First-principles data

At the EAM (force field) level, Cu₅PtNi₂ intermetallic (space group No. 139) shows a G_VRH of 64.06 GPa, a Hill-averaged Young's modulus of 169.3 GPa, an elastic modulus C11 of 207.1 GPa, an elastic modulus C12 of 138.8 GPa, an elastic modulus C13 of 132.3 GPa and an elastic modulus C33 of 199.8 GPa.